ωB97X-D3(BJ) gives gaseous WFCl4⁻ (triplet, anion of: tetrachlorofluorotungsten) a widest Cl–W–F angle of 121 deg.